Calculated properties

According to SG4, Ni$_2$Cu$_3$ (space group No. 12) has a density of states within about 0.2 eV of the Fermi energy of 0.775 states/eV per atom.

At the rVV10 level, Ga$_2$TeSe (space group No. 187) (under uniaxial strain of -1.2% in the [11-20] direction) shows a wavenumber of the lowest-lying optical phonon at the Brillouin zone centre (negative if imaginary) of 19.28 1/cm.

According to r2SCAN, CsCdP (space group No. 187) has a CBM effective mass of 0.08 m_e.

At the MACE-MPA-0 (machine-learned potential) level, Pb$_2$MgN$_6$C$_6$O$_6$ (space group No. 148) (remark: without LO-TO splitting) shows a highest Γ-point phonon frequency of 1483 1/cm.

According to TASK, Li$_2$CaSiS$_4$ (space group No. 121) has a harmonic mean of the directional hole effective masses of 0.744 m_e.

At the TASK level, ScAl$_4$As$_5$ (space group No. 82) (remark: doubtful) shows a CBM effective mass of 0.66 m_e.

According to r2SCAN, strontium pyrotantalate (Sr$_2$Ta$_2$O$_7$) (space group No. 63) (20 GPa) has a d$_{max}$ from O to its first coordination shell of 2.100 Å and a ΔV/V of -12.98 %.

At the HSE06 level, Pt$_2$CuAl$_3$ (space group No. 164) shows a density of states within about 0.2 eV of the Fermi energy of 0.163 states/eV per atom, a modulus of rigidity (Hill average) of 64.31 GPa, a Young's modulus E in the Hill approximation of 171.7 GPa, a c$_{11}$ of 285.6 GPa, a c$_{12}$ of 130.7 GPa and a c$_{13}$ of 103.5 GPa.

According to DD-r2SCANH, K$_2$TiH$_6$ (space group No. 189) (lattice fixed to that of K$_2$HfH$_6$) has a calculated E$_g$ (direct) of 4.940 eV.

At the rVV10 level, Hf2Zr2S3Se5 (space group P3m1) (-1.5% biaxial strain in the (0001) plane) shows an E$_{strain}$ of 4.973 meV/atom and an average in-plane normal stress (+ tensile, − compressive) of -2.195 GPa.

According to HSE06, Sc$_2$Ti$_3$N$_4$ (space group No. 164) (remark: doubtful) has a density of states within about 0.2 eV of the Fermi energy of 0.266 states/eV per atom.

At the OFR2 level, TaRh (space group No. 123) shows a calculated energy band gap of 0.00 eV. Experimentally, TaRh (phase not stated) has a band gap of 0 eV (a metal, no gap).